DFT results

Calculations on Li₂CaY₃S₆ [C2/m] with DFT (r2SCAN) yield a bulk modulus K of 60 GPa.
With PET-OMat-S (machine-learned potential), we obtain for Fe₆CoMn₂Ni₃ [P4mm] a bulk modulus K of 157 GPa.
With DFT (PBEsol), we obtain for CuAl3As2S2 [P-4m2] (on the lattice of CuAl3As2Se2) a bulk modulus K of 54 GPa.
Calculations on InGa₃N₄ [Pmm2] with PET-OMat-S (machine-learned potential) yield a bulk modulus K of 150 GPa.
Calculations on Y₂ScZn₆Al₆ [Fmmm] with DFT (PBEsol) yield a bulk modulus K of 90 GPa.
Calculations on MnZn₃Te₂Se₂ [Cmm2] with SevenNet-l3i5 (machine-learned potential) (remark: not the ground state) yield a bulk modulus K of 24 GPa.
With DFT (PBEsol), we obtain for Hf3TiFe4 [P4/mmm] a bulk modulus K of 192 GPa.
Calculations on Pb₄CdSe₅ [I4/mmm] with MACE-MPA-0 (machine-learned potential) yield a bulk modulus K of 40 GPa.
Calculations on SnSi₅ [R32] with DFT (PBEsol) yield a bulk modulus K of 81 GPa.
With hybrid DFT (HSE06), we obtain for SnGe₅N₈ [F-43m] (constrained to the SnSi₅N₈ lattice) a bulk modulus K of 444 GPa.
With DFT (PBEsol), we obtain for KSrSb [P6₃/mmc] a bulk modulus K of 27 GPa.
With PET-OMat-S (machine-learned potential), we obtain for Y₂Cu₂S [P-6m2] a bulk modulus K of 78 GPa.